Computed values

CH3CH2I* → CH2CH2I* + H* on Ru(0001) precovered with 2.9 CH2CHCH2/nm², 1.02 nm² cell
functional: rev-vdW-DF2
remark: this method missed its lab check on clean surfaces' barriers; the clean surface's value is doubtful
transition-state energy relative to that on the clean surface, both referenced to the gas phase: 1.10 eV

elementary step Si2H6* → SiH3SiH2* + H* on NiSi(111) (Ni/Si termination) precovered with 1.9 ethylcyclopentadienyl (EtCp) per nm², 1.54 nm² cell
functional: r²SCAN+rVV10//rev-vdW-DF2
remark: the same calculation in rev-vdW-DF2 missed its lab check on clean surfaces' barriers; it binds differently on the clean surface; the clean surface's cell may differ in width; the clean surface's value is doubtful; the top lies below the separated reactants or products
transition-state energy relative to that on the clean surface, both referenced to the gas phase: 0.16 eV

reaction Co(acac)3* → Co(CH3C(O)CHC(CH2)O)(acac)2* + H* on Si-terminated CoSi2(111) precovered with 6.1 H per nm², 1.49 nm² cell, acac: acetylacetonate
functional: r²SCAN+rVV10//rev-vdW-DF2
remark: the same calculation in rev-vdW-DF2 missed its lab check on clean surfaces' barriers; it binds differently on the clean surface
transition-state energy relative to that on the clean surface, both referenced to the gas phase: 0.35 eV

the reaction SiH3CH3* → SiH2CH3* + H* on Co/Si-terminated CoSi(100) precovered with 3.4 CO per nm², 1.17 nm² cell
functional: rev-vdW-DF2
remark: this method missed its lab check on clean surfaces' barriers; the clean surface's value is doubtful
transition-state energy relative to that on the clean surface, both referenced to the gas phase: -0.19 eV

SiH3CH3* → SiH2CH3* + H* on the Si-terminated tetragonal MoSi2(112) surface with 2.4 (CH3)3CN/nm² preadsorbed, 1.65 nm² cell
functional: RPBE//rev-vdW-DF2
remark: the clean surface's cell may differ in width; it binds differently on the clean surface
transition-state energy relative to that on the clean surface, both referenced to the gas phase: 1.36 eV

CH3CH(CH3)OH* → CH3C(CH3)OH* + H* on Mo(110), 1.1 C6H5CH3 per nm² precoverage, 1.75 nm² cell
functional: r²SCAN+rVV10//rev-vdW-DF2
remark: the same calculation in rev-vdW-DF2 missed its lab check on clean surfaces' barriers; the clean surface's cell may differ in width
transition-state energy relative to that on the clean surface, both referenced to the gas phase: 0.12 eV

the reaction MoF* → Mo* + F* on Si-terminated Mo3Si(110) precovered with 5.9 F per nm², 1.35 nm² cell
functional: r²SCAN+rVV10//rev-vdW-DF2
remark: the same calculation in rev-vdW-DF2 missed its lab check on clean surfaces' barriers; the barrier may be too high, as the path starts above the reactants' lowest state; the layer rearranges into a higher form than its reference, and a lower one may exist
transition-state energy relative to that on the clean surface, both referenced to the gas phase: 0.56 eV

the reaction SiH2I2* → SiH2I* + I* on Ru/Si-terminated CsCl-type RuSi(110) precovered with 12.3 F per nm², 0.97 nm² cell
functional: r²SCAN+rVV10//rev-vdW-DF2
remark: the same calculation in rev-vdW-DF2 missed its lab check on clean surfaces' barriers; the layer has a lower arrangement that the search missed; the surface itself rearranges; counts from the reactant's rearranged layer; the top may be too high, as its layer is in a higher form than the reactant's; may include a further rebuilding of the surface; only an estimate, as no saddle converged; it binds differently on the clean surface; the clean surface's value is doubtful; further bonds break past the saddle
transition-state energy relative to that on the clean surface, both referenced to the gas phase: 2.64 eV

the reaction Ru(Me-amd)2(CO)2* → Ru(Me-amd)(CO)2* + Me-amd* on Al-terminated RuAl(100) precovered with 14.9 Al per nm², 1.61 nm² cell, Me-amd: N,N'-dimethylacetamidinate
functional: RPBE//rev-vdW-DF2
remark: the surface itself rearranges; the layer is metastable; the clean surface was searched harder than the layer; DFT didn't follow the whole path; it binds differently on the clean surface; the clean surface's value is doubtful
transition-state energy relative to that on the clean surface, both referenced to the gas phase: 0.93 eV

the reaction NH3* → NH2* + H* on Rh(111) precovered with 1.9 (EtCp) per nm², 1.57 nm² cell
functional: RPBE//rev-vdW-DF2
remark: the clean surface's cell may differ in width
transition-state energy relative to that on the clean surface, both referenced to the gas phase: 0.26 eV

reaction Rh(CH2CHCH2)(CO)2* → Rh(CH2CHCH2)(CO)* + CO* on Si-terminated MnP-type RhSi(011) (axes b < a < c) precovered with 7.6 I per nm², 1.58 nm² cell
functional: r²SCAN+rVV10//rev-vdW-DF2
remark: the same calculation in rev-vdW-DF2 missed its lab check on clean surfaces' barriers; it binds differently on the clean surface; the clean surface's value is doubtful
transition-state energy relative to that on the clean surface, both referenced to the gas phase: 3.06 eV

reaction Al(CH3CH(CH2)CH3)3* → Al(CH3CH(CH2)CH3)2* + CH3CH(CH2)CH3* on Al/Ni-terminated NiAl(110) precovered with 2.4 Me-amd per nm², 1.64 nm² cell, Me-amd: N,N'-dimethylacetamidinate
functional: rev-vdW-DF2
remark: this method missed its lab check on clean surfaces' barriers; the layer rearranges into a higher form than its reference, and a lower one may exist; it binds differently on the clean surface
transition-state energy relative to that on the clean surface, both referenced to the gas phase: 1.17 eV